Cl3CuLi2 (P-3m1), at a pressure of 9 GPa by PW91 => atomic volume 14.5 Å3/atom